cubic Fr₂TaCl₆ (francium tantalum chloride) in Fm3̄m, S_Cl, substitution level 1/24
functional: r2SCAN
substitution energy: 0.2 eV